Task: estimate the B3LYP-D4/C-PCM with no outer waters result for WO3(C2H4NO2)(C2H5NO2)⁻ (aq) (distorted octahedral, singlet, ligand bound by 1 amine N and 2 carboxyl O, protonated at amine N; ligand, in any protonation state: glycinate).
Answer: N-H bond length of the most positive H 1.027 Å, zero-point energy 424.7 kJ/mol and coordination number of W 6

Task: estimate the B3LYP-D4/C-PCM with no outer waters result for [Au(C3H4N2)2]⁺ in aqueous solution (linear, singlet, ligand bound by 2 ring N, protonated at ring N ×2; ligand, in any protonation state: imidazole).
Answer: N-H bond length of the most positive H 1.019 Å, zero-point energy 387.0 kJ/mol and coordination number of Au 2